Calculated properties

Bi1 Cd1 Sb1 (P3m1, No. 156) | PET-OMat-S (machine-learned potential) | single-crystal elastic constant C44 11.90 GPa | ν (Hill average) 0.374 | longitudinal wave speed cL in a polycrystal 2.215 km s⁻¹ | polycrystalline shear wave velocity 0.995 km s⁻¹ | Debye temperature ΘD from the average sound velocity 106.0 K
Au1 Hf3 Sb2 Zr3 (P-62m, No. 189) | PET-OMat-S (machine-learned potential) | single-crystal elastic constant C44 66.28 GPa | ν (Hill average) 0.327 | longitudinal wave speed cL in a polycrystal 4.085 km s⁻¹ | polycrystalline shear wave velocity 2.070 km s⁻¹ | Debye temperature ΘD from the average sound velocity 246.5 K